Simulation summary

At the DFT-LDA level, B31 nickel monosilicide (-3% biaxial strain in the (010) plane, other dimensions held) shows an energy relative to the unstrained cell of 28.06 meV/atom and a mean in-plane stress, positive in tension of -14.02 GPa.
Experimentally, unstrained TiO2 (rutile, P42/mnm) has a band gap of 3.03 eV. According to DFT-LDA, rutile titanium dioxide (-0.75% biaxial strain in the (100) plane) has a calculated band gap of 1.82 eV.
At the HSE06 hybrid DFT level, HfSn2S3Se3 in Cm shows a calculated band gap of 1.12 eV.
At the PET-OMat-S (machine-learned potential) level, a 2D sheet of copper tungsten sulfide (+4% uniaxial strain in its plane, at right angles to a shortest lattice vector, other dimensions held) shows a lowest optical phonon at the zone centre (negative if imaginary) of 89.76 cm⁻¹.
At the SevenNet-0 (machine-learned potential) level, Os4KCsO12 in I-4m2 (remark: doubtful) shows a volume of 15.0 Å³/atom.
According to PET-OMAD-S (machine-learned potential), Sc2YBN4 in I-4m2 (remark: without LO-TO splitting) has a highest zone-center phonon of 778 cm-1.
According to DFT (PBE), ordered Sn0.5Ge0.5O2 in Cmmm (-0.8% uniaxial strain along [100]) (remark: without LO-TO splitting) has a highest zone-center phonon of 751 cm-1.
At the WC level, TiHfPb2O6 in P4mm shows an electron effective mass of 0.83 m_e.
According to DFT (PBE), Fe2KSb2 in I4/mmm (on the lattice of KFe2As2) (remark: doubtful) has a density of states within about 0.2 eV of the Fermi level of 0.464 states/eV per atom.
According to rVV10, GeSb2S4 in R3m (+1% uniaxial strain along [0001]) has a volume of 24.4 Å³/atom.
Experiment gives unstrained SnS (herzenbergite, Pnma) a density of 5.197 g/cm³ (calculated from cell, X-ray). At the DFT (PBEsol) level, TlI-type tin monosulfide (-1.5% biaxial strain in the (100) plane) shows a lattice constant a of 4.077 Å, a lattice constant b of 11.11 Å, a lattice constant c of 3.974 Å, a density of 5.562 g/cm³, a mean distance to the nearest neighbour of 2.583 Å and a shortest distance from Sn to its first shell of neighbours of 2.583 Å.
According to DFT (PBEsol), ilmenite-type zinc metagermanate (remark: doubtful) has a mean distance from the Zn site to its 6 nearest neighbours of 2.144 Å.